Simulation summary

crystal & symmetry & method & remark & highest phonon wavenumber at q = 0 (without LO–TO splitting) [1/cm] \\
\hline
Ag2 Ga1 Sc1 & Fm$\bar{3}$m, no. 225 & GGA-PBEsol & without LO-TO splitting & 219 \\
alpha-Li$_{3}$Sb & - & GGA-PBEsol & without LO-TO splitting & 424 \\